DFT results

Within HSE06@PBE, a sheet of Hf2O3S3Sn (remark: doubtful) is found to have an E_vac − E_CBM of 4.22 eV. Within vdW-DF-cx, the (0 1 0) face of TaTi (space group Cmmm, orthorhombic) (18.6 Å film) (remark: doubtful: it includes the strain energy of another functional's geometry) is found to have a surface energy σ of 2.39 J/m2. A sheet of Mo2SSe6TeW2 was studied in DFT-PBE (remark: doubtful), where its E_vac − E_VBM equals 5.22 eV. Sr2CrHfO6 (space group Fm-3m) was studied in DFT-r2SCAN, where its mean density of states in a window of roughly ±0.4 eV centred on EF equals 0.311 states/eV per atom, its spin polarization around the Fermi energy equals 99.76 % and its maximum atom-resolved spin moment equals 2.063 Bohr magnetons. Gold at a substitutional site in face-centered cubic Co (1 in 27) was studied in DFT-PBE (remark: doubtful), where its total spin magnetic moment of the cell equals 42.9 Bohr magnetons. Chlorine-site selenium in a sheet of ClCrO (12.5% Se) was studied in DFT (LDA) (remark: doubtful), where its E_vac − EF equals 5.52 eV. Within revTPSS, OS3Yb4 (space group Pm-3m, cubic) (remark: 4f levels left out) is found to have a theoretical band-gap energy of 2.07 eV. The (0001) face of PaPt3 (space group P63/mmc, hexagonal) (7.5 Å film) was studied in r2SCAN+SOC (remark: doubtful: it includes the strain energy of another functional's geometry), where its surface energy σ equals 1.48 J/m2. Within DFT-PBE, Ge2PdSi3W3 (space group Fmm2, orthorhombic) is found to have a mean density of states in a window of roughly ±0.4 eV centred on EF of 0.539 states/eV per atom. Copper-site palladium in As2BaCu2 (space group I4/mmm, tetragonal) (1 in 10) was studied in DFT (LDA), where its mean density of states in a window of roughly ±0.4 eV centred on EF equals 0.438 states/eV per atom. Pb substituting for Hf in HfZrCN (space group R3m) (1 in 7) was studied in r2SCAN+SOC, where its mean density of states in a window of roughly ±0.4 eV centred on EF equals 0.232 states/eV per atom. Within PBE+D3(BJ), NbS3SeW (space group P3m1, trigonal) is found to have a lattice parameter along the a axis of 3.258 Å and a unit-cell edge length c of 12.12 Å. Within PBE+D3(BJ), a sheet of P-AuBr (3 layers) is found to have an E_vac − E_VBM of 5.29 eV. Ir3RuSe8 (space group R-3, rhombohedral) was studied in DFT (LDA) (remark: doubtful: it includes the strain energy of another functional's geometry), where its E_mix (ref. RuSe2 and IrSe2, both Pa-3) equals 1.029 meV atom⁻¹. Within MEAM (force field), the (1 1 0) face of CoFe2Ni (space group Pmmm, orthorhombic) (8.1 Å film) is found to have a surface energy σ of 2.02 J/m2. Within DFT-PBEsol, a (111) film of Cu (about 8 Å thick, with Fe for the outermost Cu) is found to have an E_vac − EF of 5.27 eV. Within DFT-PBEsol, NbO4Y (space group P21, monoclinic) is found to have a transverse sound velocity vt of the polycrystalline aggregate of 3.708 km/s and a θD from the mean sound velocity of 540.5 K. Within SevenNet-l3i5 (machine-learned potential), the (0001) face of Fe3Ge (space group P63/mmc, hexagonal) (6.1 Å film) is found to have a surface energy σ of 1.21 J/m2. AlGaN5Sc3 (space group Cmcm, orthorhombic) was studied in PET-OMAD-S (machine-learned potential), where its mean atomic volume equals 10.4 Å3/atom. Within PBE0@PBE, a sheet of 3R-MoS2 (5 layers) (remark: doubtful) is found to have an E_vac − E_CBM of 3.87 eV. In the lab, MoS2 (P63/mmc) shows an electron affinity of 4 eV. A sheet of CdMoO6Te (space group P-421m, tetragonal) (2 layers) was studied in DFT-PBE, where its E_vac − E_VBM equals 7.96 eV. Within DFT-r2SCAN, Sb substituting for Si in B20 NiSi (space group P213) (1 in 16) is found to have a substitutional energy of 2.52 eV. Within DFT-PBE, the (0 1 0) face of MnNb (space group Cmmm, orthorhombic) (4.5 Å film) is found to have a surface energy σ of 1.95 J/m2. A neutral tellurium vacancy defect (site 6 of 6) in CdHgTe2 (space group Cm, monoclinic) (36-atom cell) was studied in r2SCANh, where its theoretical largest gap near EF equals 1.231 eV and its theoretical occupied-unoccupied gap equals 1.231 eV.